{"formula": "gas-phase reaction PbF2 → PbF + F", "xc": "a collision-limit estimate on r2SCAN-D4//PBE0-D3(BJ)", "remark": "not checked against measurements; spin-orbit coupling is treated only roughly", "log10 of the upper limit to the high-pressure-limit rate constant (s⁻¹) at 200 °C": -31.9, "log10 of the upper limit to the high-pressure-limit rate constant (s⁻¹) at 300 °C": -23.6, "log10 of the upper limit to the high-pressure-limit rate constant (s⁻¹) at 400 °C": -17.7}
{"formula": "bare Mo(110)", "case": "reaction [C4H9O3P]H* + MoCl5 → [C4H9O3P]MoCl4* + HCl at a full inhibitor layer of butylphosphonic acid (bound by BuPO3H2 → PC4H10O3* + ½ H2; 5.9 per nm²), 1.54 nm² cell", "xc": "r2SCAN+rVV10", "remark": "not checked against measurements; from a constrained structure, not a true saddle; the adsorbed precursor is ionized, so this holds only at about one per cell", "activation barrier from the adsorbed state [eV]": 5.02}
{"formula": "anion-substituted rock-salt Al0.83Sc0.17N with O on 12.5% of the anion sublattice and compensating vacancies on 4.17% of the cation sublattice", "case": "no applied stress, one SQS realization with cell contents Al38Sc8N42O6", "xc": "LDA", "remark": "the same calculation in r2SCAN+rVV10 missed its lab check", "relative energy (wurtzite phase = 0) [meV per formula unit]": 84.0}
{"formula": "near-interface O vacancy in the nitrided SiO2/4H-SiC system on the polar (0001) and (000-1) faces", "case": "3.0 Å into the amorphous SiO2 from interface 1, the Si face, (0001), of 4H-SiC against nitrided SiO2, at a site bonded to 2 Si, Fermi level at the VBM of 4H-SiC, against O2 molecules", "xc": "HSE06", "remark": "one site in one model; not checked against measurements", "E_form(q = +1) [eV]": 4.06, "E_form(q = 0) [eV]": 4.51}
{"formula": "the reaction CH3OH* → CH3O* + H* on Si-terminated MnP-type RhSi(011) (axes b < a < c)", "xc": "harmonic transition-state theory on r2SCAN+rVV10//rev-vdW-DF2", "remark": "the same calculation in rev-vdW-DF2 missed its lab check on barriers", "log10(k_f/s⁻¹) at 200 °C": 11.0, "log10(k_f/s⁻¹) at 300 °C": 11.2, "log10(k_f/s⁻¹) at 400 °C": 11.4, "lg(k_rev/s⁻¹) at 300 °C, site-normalised, unit coverages": 3.2, "log10 of the probability of reaction per surface impingement from the gas at 300 °C": 0.0}
{"formula": "(0001)-oriented wurtzite AlN between short-circuited (110)-oriented MoSi2 electrodes", "case": "8 cation planes thick, tetragonal MoSi2 strained to fit the film, abrupt single-domain model, polarized from bottom to top, with one N moved from the film's outermost layer into the electrode at the top interface, one per 75 Å², neutral cell", "xc": "RPBE on r2SCAN+rVV10 geometries", "remark": "not checked against measurements; an electrode reconstructed; includes the electrode's rearranging", "ΔE for N transfer (film → electrode) [eV]": 4.44}
{"formula": "a free-standing (001) film of 6 cation layers cut from polar orthorhombic (Pca21) HfO2", "case": "polar axis c, 1×2 cell, with 2 × (OH⁻ added on the positive face and H⁺ added on the negative face), doped with 2 Al for Hf and 1 O vacancy per 52 Å² cell, dopants in the outermost cation layer at the polarization's negative face", "xc": "LDA on r2SCAN+rVV10 geometries", "remark": "the same calculation in r2SCAN+rVV10 missed its lab check; the doped film is only metastable with the dopants in the middle", "ΔE_seg vs. mid-slab site (< 0 if segregation is favored) [eV per Al]": -1.093}
{"formula": "NH2 adsorbed on Ru(0001) precovered with 0.6 cymene per nm²", "case": "1.59 nm² cell, cymene: p-cymene", "xc": "rev-vdW-DF2", "shortest N–Ru bond length between adsorbate and surface [Å]": 2.11, "internal N-H bond length of the adsorbate [Å]": 1.02}
{"formula": "niobium monocarbide", "sg": "Fm-3m, cubic", "case": "Co diffusion by exchange with a vacancy, substituting for C, as a complex with a vacant C site", "xc": "PBEsol on r2SCAN geometries", "remark": "the same calculation in r2SCAN missed its lab check; the ideal crystal is unstable in this method", "E_a for diffusion at constant c_v [eV]": 2.36}
{"formula": "a-In-Zn-O (cation ratio In:Zn = 1:5)", "case": "O atom (bonded to 3 In and 2 Zn at 2.04 to 2.40 Å), no defects, quench #2", "xc": "LAK on r2SCAN geometries", "remark": "such values missed their lab check; a learned potential made the glass", "electric quadrupole coupling constant C_Q of the O-17 nucleus [MHz]": 2.24}
{"formula": "gas-phase dissociative ionization e⁻ + CoCp(CO)(PH3) → CoCp(PH3) + CO⁺ + 2 e⁻", "xc": "r2SCAN-D4//ωB97X-D3(BJ)", "remark": "not checked against measurements; the double hybrid and the other functionals disagree", "thermochemical threshold E_th(0 K) [eV]": 15.83}
{"formula": "amorphous InGaZnO4", "case": "O atom (bonded to 2 In and 1 Zn; 3.53 Å from the defect) at an O vacancy (charge +2; the missing O was bonded to 2 In, 1 Ga and 1 Zn; nearest metals Ga at 2.1 Å, In at 2.4 Å, Zn at 2.6 Å, In at 2.8 Å and Zn at 3.2 Å)", "xc": "HSE06 on r2SCAN geometries", "remark": "such values missed their lab check; a learned potential made the glass; includes a lasting rearrangement of the glass", "electric quadrupole coupling constant C_Q of the O-17 nucleus [MHz]": 5.35}